Simulation summary

Q: What does rev-vdW-DF2 give for rhenium hexachloride (space group R-3, No. 148)?
A: The atomic volume is 23.6 A^3/atom.

Task: estimate the PBEsol result for Sc3Al2N5 (space group Immm) (-0.5% biaxial strain in the (001) plane).
Answer: directionally averaged hole effective mass (harmonic mean) 0.395 m_0, E(ε) − E(0) 0.904 meV/atom and average of the two in-plane principal stresses (tension taken as positive) -2.625 GPa

Task: estimate the PBE+D3(BJ) result for arsenic telluride (space group C2/m, No. 12) (ε = +1.6% along [100], all other strain components zero).
Answer: lowest Γ-point phonon frequency excluding acoustic modes (imaginary reported as negative) 46.34 1/cm

Q: What does PBEsol give for CuAu-I-type GaSb0.5As0.5 (+1.6% (100) biaxial strain)?
A: The E(ε) − E(0) is 4.773 meV/atom and the average of the two in-plane principal stresses (tension taken as positive) is 1.935 GPa.

Q: What does GFN1-xTB (tight binding) give for HfSi5N8 (space group Pm)?
A: The directionally averaged hole effective mass (harmonic mean) is 2.491 m_0, the VRH shear modulus G is 54.58 GPa, the Hill-averaged Young's modulus is 147.3 GPa, the polycrystalline Poisson's ratio ν (Hill average) is 0.349 and the longitudinal sound speed in the polycrystalline material is 7.450 km s⁻¹.

Q: What does r2SCAN give for NiFe (space group R-3m, No. 166) (remark: doubtful: it includes the strain energy of another functional's geometry)?
A: The ΔHf is 0.00 eV/atom.

Task: estimate the PBEsol result for TiMoAl2 (space group Amm2, No. 38).
Answer: atomic volume 15.3 A^3/atom

Task: estimate the PET-OMat-S (machine-learned potential) result for L12 PdAu3 (space group Pm-3m, No. 221) (+1.5% uniaxial strain parallel to [001]) (remark: without LO-TO splitting).
Answer: highest phonon wavenumber at q = 0 (without LO–TO splitting) 158 1/cm